Compound & Case & Method & Remark & s-like net spin within the atom's PAW radius [electrons] & p spin population ρ$_p$ inside the atom's PAW sphere [electrons] & on-site d spin population (PAW sphere) [electrons] \\
\hline
low-density a-InGaZnO$_4$ (ρ = 4.75 g/cm³) & Ga atom (neighbours O at 1.81, 1.81 and 1.89 Å; nearest metal Ga at 2.94 Å; 1.81 Å from the defect) with the most spin in its sphere at an O vacancy (charge +1; the missing O was bonded to 1 In and 2 Ga; nearest metals In at 1.8 Å, Ga at 1.8 Å, Ga at 2.8 Å, Ga at 3.2 Å and Zn at 3.6 Å) & LAK on r²SCAN geometries & a learned potential made the glass; this form is never the stable one in HSE06 & 0.065 & 0.085 & 0.010 \\
Ga-Zn-O in the amorphous phase (Ga:Zn at. ratio 2:1) & Ga atom (neighbours O at 1.82, 1.85, 1.85 and 1.87 Å; nearest metal Ga at 3.03 Å; 2.55 Å from the defect) at interstitial H (charge 0; as H on metal; nearest metals Zn at 1.7 Å, Ga at 1.9 Å, Ga at 2.6 Å, Zn at 2.8 Å and Ga at 3.4 Å) & r²SCAN & a learned potential made the glass; the structure isn't a minimum in HSE06; this form is never the stable one in HSE06 & -0.002 & -0.003 & -0.001 \\